Computed values

When a (10-10) slab of silver thallium vanadium chloride (AgTl2VCl6) (~12 Å thick, indexed on the ordered crystal's axes, outermost Cl replaced by I) is calculated with DFT-HSE06 (remark: doubtful), the electron affinity is 4.3 eV.

When the (010) facet of tantalum dioxide (TaO2) in P21/c (film 9.6 angstroms in thickness) is calculated with DFT-r2SCAN, the electron affinity is 3.9 eV.

When a neutral V_Se center (site 3 of 4) in a sheet of tantalum tungsten selenide (Ta3WSe8) (36-atom supercell, referenced to the pure elements) is calculated with DFT-PBEsol, the defect formation enthalpy ΔH_f is 2.8 eV.

We ran DFT-r2SCAN on an As_Se center in sodium hydrogen selenide (NaHSe) in Ama2 (1 out of 16) and found that its total spin magnetic moment of the cell is 1 μ_B.